With PET-OMat-S (machine-learned potential), we obtain for TiBa₂OF₆ (space group Cc, no. 9) ([010] axis strained uniaxially by -3%) an energy relative to the unstrained cell of 2.496 meV/atom and a uniaxial stress, positive in tension of -1.641 GPa. Calculations on eta-Sn₄Au (space group Ccce, no. 68) (+1% biaxial strain parallel to (001)) with MACE-MPA-0 (machine-learned potential) yield an energy relative to the unstrained cell of 1.099 meV/atom and a mean in-plane stress, positive in tension of 0.659 GPa. Calculations on MoSiC₂ (space group P3m1, no. 156) (+3% biaxial strain parallel to (101̄0)) with PET-MAD-S 1.6 (machine-learned potential) yield an energy relative to the unstrained cell of 26.07 meV/atom and a mean in-plane stress, positive in tension of 11.86 GPa. With PET-MAD-S 1.6 (machine-learned potential), we obtain for 2H-silicon carbide (space group P6₃mc, no. 186) ([11̄00] axis strained uniaxially by -1.2%) an energy relative to the unstrained cell of 2.019 meV/atom and a uniaxial stress, positive in tension of -5.224 GPa. With GFN1-xTB (tight binding), we obtain for BiTe (space group P-3m1) (-1% biaxial strain in the (0001) plane) an energy relative to the unstrained cell of 0.969 meV/atom and a mean in-plane stress, positive in tension of -0.518 GPa. Calculations on Sn₃ZrS₈ (space group R3̄m, no. 166) (+3% (0001) biaxial strain, out-of-plane dimension fixed) with DFT-PBEsol yield an energy relative to the unstrained cell of 11.00 meV/atom and a mean in-plane stress, positive in tension of 2.621 GPa. Calculations on rutile GeO2 (space group P42/mnm) (+2.25% shear strain between [110] and [001]) with DFT-PBEsol yield an energy relative to the unstrained cell of 2.128 meV/atom and a shear stress of 3.191 GPa. With SevenNet-0 (machine-learned potential), we obtain for ZrNbO₄ (space group P4̄m2, no. 115) (-1.2% biaxial strain parallel to (001)) an energy relative to the unstrained cell of 4.123 meV/atom and a mean in-plane stress, positive in tension of -4.860 GPa. With EAM (force field), we obtain for Pt₃Fe (space group P4/mmm, no. 123) (+1.5% (001) biaxial strain, out-of-plane dimension fixed) an energy relative to the unstrained cell of 11.32 meV/atom and a mean in-plane stress, positive in tension of 8.460 GPa. With GFN1-xTB (tight binding), we obtain for fluorite-type CoSi2 (space group Fm-3m) (+2% biaxial strain in the (001) plane, other dimensions held) an energy relative to the unstrained cell of 11.87 meV/atom and a mean in-plane stress, positive in tension of 6.475 GPa. Calculations on MgGeN₂ (magnesium germanium nitride) (space group R3m, no. 160) (+1.6% (0001) biaxial strain, out-of-plane dimension fixed) with MACE-MPA-0+D3(BJ) (machine-learned potential) yield an energy relative to the unstrained cell of 6.193 meV/atom and a mean in-plane stress, positive in tension of 4.918 GPa. With PET-MAD-S 1.6 (machine-learned potential), we obtain for SnCs₂Br₃I₃ (space group R3m, no. 160) (-1% biaxial strain parallel to (112̄0)) an energy relative to the unstrained cell of 0.445 meV/atom and a mean in-plane stress, positive in tension of -0.240 GPa. With PET-OMAD-S (machine-learned potential), we obtain for ZnNiNb₃ (space group I4mm, no. 107) (+1.6% [100] uniaxial strain, lateral dimensions fixed) an energy relative to the unstrained cell of 2.306 meV/atom and a uniaxial stress, positive in tension of 2.949 GPa. With PET-MAD-S 1.6 (machine-learned potential), we obtain for SrI₂ (strontium iodide) (space group Pnma, no. 62) (+1.5% [100] uniaxial strain, lateral dimensions fixed) an energy relative to the unstrained cell of 0.839 meV/atom and a uniaxial stress, positive in tension of 0.396 GPa. With PET-OMat-S (machine-learned potential), we obtain for a 2D sheet of SnO (tin monoxide) (uniaxially strained in-plane by +2.25%, normal to a shortest lattice vector) an energy relative to the unstrained cell of 0.068 meV/atom and a uniaxial stress, positive in tension of 0.103 N/m. Calculations on tetragonal SrTiO3 (space group I4/mcm) (-3% biaxial strain in the (001) plane) with DFT-PBE yield an energy relative to the unstrained cell of 22.51 meV/atom and a mean in-plane stress, positive in tension of -9.810 GPa. Calculations on SnSiO4 (space group Cmmm) (+1% uniaxial strain along [001], other dimensions held) with PET-OMat-S (machine-learned potential) yield an energy relative to the unstrained cell of 1.434 meV/atom and a uniaxial stress, positive in tension of 4.395 GPa. Calculations on Hg3Zn5S8 (space group P3m1) (+2% biaxial strain in the (0001) plane) with Stillinger-Weber (force field) yield an energy relative to the unstrained cell of 7.426 meV/atom and a mean in-plane stress, positive in tension of 2.729 GPa. With CHGNet 0.3.0 (machine-learned potential), we obtain for AlSnCoRu (space group P4mm, no. 99) (+1% biaxial strain parallel to (001)) an energy relative to the unstrained cell of 0.930 meV/atom and a mean in-plane stress, positive in tension of 1.088 GPa. Calculations on In₂AlScO₆ (space group R3, no. 146) ([0001] axis strained uniaxially by -4.5%) with DFT-PBE yield an energy relative to the unstrained cell of 14.39 meV/atom and a uniaxial stress, positive in tension of -8.697 GPa. Calculations on scheelite-type calcium molybdate (-1.5% biaxial strain parallel to (001)) with DFT-PBEsol yield an energy relative to the unstrained cell of 3.229 meV/atom and a mean in-plane stress, positive in tension of -2.799 GPa. With PET-OMat-S (machine-learned potential), we obtain for In₂NAs (space group P3m1, no. 156) (+1.5% biaxial strain parallel to (0001)) an energy relative to the unstrained cell of 3.107 meV/atom and a mean in-plane stress, positive in tension of 1.486 GPa. With DFT-PBEsol, we obtain for TiTa6 (space group R-3) (+2.25% biaxial strain in the (0001) plane, other dimensions held) (remark: doubtful) an energy relative to the unstrained cell of 21.43 meV/atom. Calculations on Ga₂Mn₃Lu₃Si (space group P6̄, no. 174) (-3% biaxial strain parallel to (0001)) with PET-OMat-S (machine-learned potential) yield an energy relative to the unstrained cell of 9.595 meV/atom and a mean in-plane stress, positive in tension of -2.735 GPa. Calculations on Hg₂Cd₂Se₃Te (space group Pm, no. 6) ([100], [001] shear strain component = +4.5%) with MACE-MPA-0 (machine-learned potential) yield an energy relative to the unstrained cell of 2.355 meV/atom and a shear stress of 0.520 GPa. Calculations on hcp Tc (space group P63/mmc) (+2.4% uniaxial strain along [1-100]) with DFT-r2SCAN (remark: doubtful) yield an energy relative to the unstrained cell of 8.129 meV/atom. Calculations on Ge₄Si (space group Imma, no. 74) (-1% biaxial strain parallel to (010)) with SevenNet-l3i5 (machine-learned potential) yield an energy relative to the unstrained cell of 1.799 meV/atom and a mean in-plane stress, positive in tension of -1.261 GPa. Calculations on rutile titanium dioxide (space group P4₂/mnm, no. 136) (-3% biaxial strain parallel to (110)) with GFN1-xTB (tight binding) yield an energy relative to the unstrained cell of 21.20 meV/atom and a mean in-plane stress, positive in tension of -13.14 GPa. Calculations on MnS (manganese(II) sulfide) (space group Cmc2₁, no. 36) ([100] axis strained uniaxially by +0.75%) with PET-OMat-S+D3(BJ) (machine-learned potential) (remark: doubtful) yield an energy relative to the unstrained cell of 0.193 meV/atom and a uniaxial stress, positive in tension of 0.343 GPa. With PET-OMat-S (machine-learned potential), we obtain for Zn₃MgO₄ (space group Pmm2, no. 25) (-2% biaxial strain parallel to (001)) an energy relative to the unstrained cell of 3.544 meV/atom and a mean in-plane stress, positive in tension of -2.346 GPa. With PET-MAD-S 1.6 (machine-learned potential), we obtain for TiSi (titanium monosilicide) (space group Cmmm, no. 65) ([001] axis strained uniaxially by -1.6%) an energy relative to the unstrained cell of 2.367 meV/atom and a uniaxial stress, positive in tension of -3.331 GPa. Calculations on Hf₅CN₄ (space group R3̄m, no. 166) (+3% biaxial strain parallel to (0001)) with PET-OMAD-S (machine-learned potential) yield an energy relative to the unstrained cell of 27.76 meV/atom and a mean in-plane stress, positive in tension of 12.25 GPa.